| formula | symmetry | case | theory | remark | result |
|---|---|---|---|---|---|
| M-TbTaO₄ | - | antisite Ta on the Tb sublattice | HSE06 | 4f levels left out | transition level above valence band (+2/+1) 3.86 eV; transition level below conduction band (+2/+1) 1.85 eV; transition level above valence band (+1/0) 4.95 eV; transition level below conduction band (+1/0) 0.76 eV; transition level above valence band (0/-1) 5.24 eV; transition level below conduction band (0/-1) 0.47 eV |
| KNa2P3O9 | P-1 | interstitial H | r2SCAN with HSE06 band edges | - | transition level above valence band (+1/-1) 3.96 eV; transition level below conduction band (+1/-1) 3.20 eV |
| rock salt SrTe | - | interstitial Te | HSE06 | - | transition level above valence band (+2/+1) 0.03 eV; transition level below conduction band (+2/+1) 2.42 eV; transition level above valence band (+1/0) 0.24 eV; transition level below conduction band (+1/0) 2.20 eV |
| ZnTi(BO3)2 | P21/c | Pr on Zn's site | HSE06 | further charges may be stable; 4f levels left out | transition level above valence band (+1/0) 3.47 eV; transition level below conduction band (+1/0) 0.91 eV |
| corundum (Al₂O₃) | - | complex of a Ti substitutional on Al and a C substitutional on Al | r²SCAN | C_Al–Ti_Al(0) has rearranged away from the named sites; C_Al–Ti_Al(-1) has rearranged away from the named sites | transition level above valence band (0/-1) 4.55 eV |
| SrP₂ | P2₁/c | O substitutional on P, reduced coordinates (0.29, 0.63, 0.93), position 4e | r2SCAN with HSE06 band edges | further charges may be stable | transition level above valence band (+1/-1) 0.66 eV; transition level below conduction band (+1/-1) 0.79 eV |
| lapieite (CuNiSbS₃) | - | Sn substitutional on Sb | r2SCAN with HSE06 band edges | - | transition level above valence band (0/-1) 0.16 eV; transition level below conduction band (0/-1) 1.26 eV |
| ordered Cd₀.₂₅Zn₀.₇₅Se | P4̄3m | Cr substitutional on Zn | HSE06 | - | transition level above valence band (+1/0) 0.44 eV; transition level below conduction band (+1/0) 1.66 eV |